C, sheet, -0.8% biaxial strain in its plane by SCAN → calculated band gap Eg 0.00 eV
Ru2P (diruthenium phosphide) (Pnma, No. 62), under biaxial strain of -0.5% in the (001) plane by SevenNet-l3i5 (machine-learned potential) → elastic strain energy 0.243 meV/atom, ⟨σ∥⟩ (tension positive) -0.561 GPa